Computed values

antipolar orthorhombic (Pbca) ZrO2 with Eu on 6.25% of the cation sites and compensating vacancies on 1.56% of the O sites (stress-free, one quasi-random Zr30Eu2O63 cell) was studied in r²SCAN+rVV10, where its mean Bader charge of Eu equals 2.20 e, its mean Bader charge of Zr equals 2.69 e and its mean Bader charge of O equals -1.35 e.